At the r²SCAN+U level, SnTi3Mn2O12 [P-421m, No. 113] (remark: the magnetic order is undecided) shows a site magnetic moment (max.) of 2.62 Bohr magnetons, a magnetic polarization J of 0.38 T and an energy gain of the FM state over the most stable alternative spin configuration of -1 meV per magnetic atom.